First-principles data

Formula	Symmetry	Theory	400–700 nm absorption cross section per volume of a sphere in water in the small-particle limit [μm²/μm³]	700–1350 nm absorption cross section per volume of a sphere in water in the small-particle limit [μm²/μm³]
SrPdAl₃	#63	r2SCAN	21	4.9
Sc₃Rh₂In	#123	r2SCAN	18	7.2
Pt₃Bi₂Sb	#63	r2SCAN	18	3.0
ZrTe2	P63mc	r2SCAN+rVV10	17	3.8
Sr₃Cu₃Zn₂	#63	r2SCAN	34	4.8
Pt9AgGa2	P4/mmm	r2SCAN	13	4.1
Ir₂AuB₂	#139	r2SCAN	12	3.5
CaY₂Ag₃	#164	r2SCAN	40	6.5
CaMg₄Si₂	#136	r2SCAN	12	4.4
TiCu₄ZnAl₂	#141	r2SCAN	13	4.2
Au₅In₂Ga	#1	r2SCAN	12	2.6
Ti₄InGaN₂	#187	r2SCAN	14	5.1